DFT results

HSE06-D3(BJ)//r2SCAN+rVV10 predicts that the reaction O-Co(iPr-amd)* + NH3 → O-Co(NH2)* + HiPr-amd (co-reactant's ligand exchange; following O-H* + Co(iPr-amd)2 → O-Co(iPr-amd)* + HiPr-amd; the grafted Co is bonded to one O and one OH of the surface; iPr-amd = N,N'-diisopropylacetamidinato) on silanol-terminated SiO2(101) in the α-cristobalite structure, α_OH = 4.9 OH/nm² (single silanols only) (surface cell area 1.63 nm²) (remark: not checked against measurements; the reference surface isn't in its lowest form; the reference surface relaxed to a lower form) has a ΔE_ads before reaction (negative if bound) of -0.98 eV, an energy of the separated products relative to the separated reactants of 1.17 eV, an E(separated products, best site found) − E(separated reactants) of 0.87 eV, a reaction energy to the adsorbed product state, referenced to the separated reactants, before desorption of -0.48 eV and an E_des (product) of 1.65 eV.
HSE06-D3(BJ)//r2SCAN+rVV10 predicts that the reaction Ge-H* + SiCl4 → Ge-Cl* + SiHCl3 (ligand's swap with surface hydrogen) on Ge(100)-(2×1):H, one H per surface dimer atom (surface cell area 1.28 nm²) (remark: not checked against measurements) has a ΔE_ads before reaction (negative if bound) of -0.50 eV, an energy of the separated products relative to the separated reactants of 0.01 eV, a reaction energy to the adsorbed product state, referenced to the separated reactants, before desorption of -0.42 eV and an E_des (product) of 0.43 eV.
rev-vdW-DF2//r2SCAN+rVV10 gives the reaction GeCl4(g) → GeCl3* + Cl* (dissociative adsorption) at neighbouring atoms of two dimers in one row (bare Si and bare Si) on otherwise H-covered Si(001)-2×1 (2.36 nm² cell) (remark: not checked against measurements) a ΔE_ads before reaction (negative if bound) of -0.38 eV and a reaction energy from separated reactants to product of -3.33 eV.